First-principles data

amorphous MoO3 with 4.1 OH/nm² (model of the native oxide on Mo), reaction O-H* + Ru(tmm)(CO)3 → O-Ru(CO)3(tmm·H)* (Ru(tmm)(CO)3 = tricarbonyl(trimethylenemethane)ruthenium) at a full inhibitor layer of bis(dimethylamino)dimethylsilane (bound by SiMe2(NMe2)2 + H* → SiC4H12N* + C2H7N; 2.0 per nm²), less one molecule per cell,, 1.46 nm² periodic slab model
functional: rev-vdW-DF2//r2SCAN+rVV10
remark: not checked against measurements; one patch of a glass that a learned potential made
ΔE, separated reactants → adsorbed products: -1.14 eV

w-CoO(0001) with a bridging OH density of 5.7 × 10¹⁴ cm⁻² (Co native oxide model), reaction O-H* + HfCl4 → O-HfCl3* + HCl at a full inhibitor layer of (dimethylamino)trimethylsilane (bound by SiMe3(NMe2) + H* → SiC3H9* + C2H7N; 2.8 per nm²), 1.40 nm² periodic slab model
functional: rev-vdW-DF2//r2SCAN+rVV10
remark: not checked against measurements; other bonds change too; the inhibitors move aside, over an unknown barrier; this method nearly closes the oxide's gap
overall energy change of reaction from isolated reactants to isolated products: 0.04 eV